MnCo4Fe4 [I4/mmm]
functional: MEAM (force field)
C44: 93.14 GPa
Voigt-Reuss-Hill Poisson ratio ν_VRH: 0.360
aggregate compressional wave velocity VP: 5.615 km s⁻¹
transverse elastic wave velocity in the polycrystal: 2.627 km s⁻¹
ΘD (elastic): 389.6 K

Fe4Sb5O13 [P-1]
functional: r2SCAN
remark: not the ground state
largest on-site spin moment: 4.019 Bohr magnetons

Pb4MgSe2Te3 [I4mm]
functional: PBEsol
hole effective mass (harmonic mean over directions): 0.184 mₑ
Hill-averaged shear modulus GH: 23.00 GPa
E_VRH: 59.14 GPa
C11: 81.64 GPa
C12: 47.70 GPa

C6H2B2Cl2O4 [P-1]
functional: LDA
remark: doubtful
hole effective mass (harmonic mean over directions): 1.669 mₑ

fcc Al, 5 GPa
functional: RPA@r2SCAN
enthalpy difference with respect to bcc: -123.6 meV atom⁻¹

Ag2HgPbS2Te2 [C2], under uniaxial strain of -1% in the [010] direction
functional: MACE-MPA-0 (machine-learned potential)
V/N: 30.7 Å^3/atom

BaMnSb2O8 [C2/m], in the unit cell of BaMnAs2O8
functional: HSE06
largest on-site spin moment: 2.895 Bohr magnetons

Hg3Mg5S7Se [P3m1], -1% isotropic strain within the (0001) plane
functional: PBEsol
V/N: 23.8 Å^3/atom